zinc-blende indium nitride by PBE => lattice constant a 5.052 Å, theoretical density 6.637 g cm⁻³, average nearest-neighbor distance 2.187 Å, shortest N–neighbor distance in the first coordination shell 2.187 Å, d_max from N to its first coordination shell 2.187 Å [measured: a = 4.98 Å (3C, 298 K), density 6.97 g/cm³ (cubic, X-ray)]
zinc hafnium phosphide ZnHfP2 (R3m), at 2 GPa by PBE => lattice constant a 4.022 Å, c-axis lattice parameter 19.12 Å, theoretical density 5.687 g cm⁻³, average nearest-neighbor distance 2.418 Å, shortest Hf–neighbor distance in the first coordination shell 2.424 Å, d_max from Hf to its first coordination shell 2.522 Å
tungsten ruthenium oxide WRuO4 (Cmmm), -0.75% biaxial strain in the (100) plane by PBEsol => lattice constant a 6.775 Å, b-axis lattice constant 6.779 Å, c-axis lattice parameter 2.759 Å, theoretical density 9.144 g cm⁻³, average nearest-neighbor distance 1.945 Å, shortest O–neighbor distance in the first coordination shell 1.924 Å
manganese zirconium titanium oxide Mn2ZrTiO6 (R3) by LDA => lattice constant a 5.180 Å, c-axis lattice parameter 13.93 Å, theoretical density 5.309 g cm⁻³, average nearest-neighbor distance 1.972 Å, shortest Ti–neighbor distance in the first coordination shell 1.893 Å, d_max from Ti to its first coordination shell 2.070 Å